PBEsol run on Ca1 Ni2 P4(010) surface (Fddd, No. 70), 4.6 Å slab finished: calculated band gap = 0.00 eV